Calculated properties

C14 Be$_2$Mo by r2SCAN+D3(BJ)-ATM → cell volume per atom 10 A^3/atom
BaIrSnO$_6$ [P312, trigonal] by HSEsol (remark: not the ground state) → calculated VBM–CBM gap 1.2 eV
Cs$_2$Ag$_2$HfSe$_3$S [P1, triclinic] by PET-OMAD-S (machine-learned potential) → cell volume per atom 30 A^3/atom
Sr$_2$YNbO$_6$ [C2/m, monoclinic] by PBEsol → Voigt–Reuss–Hill shear modulus 67.77 GPa, Hill-averaged Young's modulus 176.2 GPa, Poisson's ratio (Hill) 0.300, v$_L$ (polycrystal) 6.627 km/s, transverse wave speed c$_T$ in a polycrystalline solid 3.542 km/s